DFT results

Task: estimate the HSE result for C_O–Hf_Zr in m-zirconium(IV) oxide (charge +3, spin 1/2, on the O site with 3 Zr at a mean 2.09 Å, about C1 symmetry, nucleus: Zr with 7 O at 2.09 to 2.23 Å, 2.92 Å from the atom with the most spin).
Answer: ⁹¹Zr nuclear quadrupole coupling constant (NQCC) 26.6 MHz, η_EFG 0.58, Voronoi spin population of the atom 0.009 electrons, integrated s spin density inside the atomic PAW sphere 0.002 electrons, spin-up minus spin-down p occupation in the atom's PAW sphere 0.001 electrons and d contribution to the site's PAW-sphere spin magnetisation 0.006 electrons

Q: What does r²SCAN on HSE06 geometries give for La_Zr in hafnium zirconate [Pc, #7] (polar orthorhombic phase, Hf and Zr in alternate (001) planes, charge +1, spin 1, about C1 symmetry, nucleus: Zr with 7 O at 2.02 to 2.28 Å, 7.23 Å from the atom with the most spin) (remark: a lower, rearranged state exists; the defect's images may have set the spin's place)?
A: The ⁹¹Zr nuclear quadrupole coupling constant (NQCC) is 35.2 MHz and the Voronoi spin population of the atom is -0.012 electrons.